rev-vdW-DF2 run on the reaction Al(CH3)Br* → Al(CH3)* + Br* on Al-terminated Al3Ta(110) (remark: the saddle has no imaginary mode on a rigid slab) finished: r(Al···Br) of the scissile bond in the transition structure = 3.71 Å, q_Bader(ads) at the TS = -0.73 e, ZPE difference between transition state and initial state = -0.01 eV
rev-vdW-DF2 run on surface reaction Al(CH₃)Br* → Al(CH₃)* + Br* on the Al-terminated γ-TiAl(110) surface finished: r(Al···Br) of the scissile bond in the transition structure = 3.40 Å, abs(ν_imag) at the TS, rigid slab = 27 cm-1, q_Bader(ads) at the TS = -0.80 e, ZPE difference between transition state and initial state = 0.00 eV